Simulation summary

| formula | space group | functional | PDOS(EF) of yttrium 4d orbitals per eV per atom of Y | PDOS(EF) of rhodium 4d orbitals per eV per atom of Rh | PDOS(EF) of carbon 2p orbitals per eV per atom of C |
|---|---|---|---|---|---|
| orthorhombic YRhC2 | Amm2 | r²SCAN | 0.19 | 0.28 | 0.093 |